First-principles data

* hydroxylated monoclinic HfO2(-111), with 2.3 terminal OH and 2.3 bridging OH per nm², band of the bend of OH bonded to Hf (one mode per cell) at the reacting site before the step O-H* + InMe3 → O-InMe2* + CH4, 1.3 nm² cell: PBEsol (remark: such values missed their lab check in r2SCAN+rVV10) harmonic vibrational wavenumber ν̃ 685 cm^-1
* CrF3(01-12), fivefold site, reaction Cr* + 3 F* + 3 Sn(acac)2(g) → Cr vacancy + Cr(acac)3(g) + 3 SnF(acac)(g) at a top Cr atom (originally bonded to 5 F), cell area 1.27 nm²: rev-vdW-DF2//r2SCAN+rVV10 (remark: r2SCAN+rVV10 missed its lab check on which materials etch; includes a rearrangement of the surface; its electronic state is in doubt) overall reaction energy per removed atom 2.12 eV
* C at the Σ3 (111)[1-10] symmetric tilt grain boundary (coherent twin) in fcc Ir, interstitial, 5.21 solute atoms per nm²: r2SCAN + Landauer transport (remark: this method missed its lab check on pure metals' clean boundaries; the solute hardly binds there; the solute's site lies off the boundary plane; may not be converged) excess specific resistance relative to the clean boundary 0.167 fΩ m², RA product 0.265 fΩ m², average probability of electron reflection 33.4 %, Landauer G/A 1.261 ×10¹⁵ S/m²
* monoclinic ZrO2 in P21/c, F on O's site next to Nb on Zr's site, charge 0, spin 1, on the O site with 3 Zr at a mean 2.09 Å, about C1 symmetry, nucleus: Zr with 7 O at 2.06 to 2.27 Å, 3.38 Å from the atom with the most spin: PBEsol on HSE06 geometries local spin population from Voronoi analysis 0.021 electrons